First-principles data

Crystal  Space group  Method  Result
Zr₃TiO₈  No. 42  r2SCAN meta-GGA  formation energy -3.62 eV/atom
RbZnScTe3  Cmcm  G0W0@r²SCAN (with r²SCAN's spin-orbit coupling added)  calculated least direct gap by G0W0 with spin-orbit coupling 2.05 eV; calculated excess of the least direct gap over the band gap by G0W0 with spin-orbit coupling 0.00 eV
BaAs₂P  No. 5  diffusion Monte Carlo on cohesion (with LDA's fixed nodes, against r²SCAN+rVV10)  correction by diffusion Monte Carlo to the cohesive energy -0.28 eV per atom
barium triselenide (BaSe₃)  No. 113  r²SCAN+rVV10  formation energy -1.27 eV/atom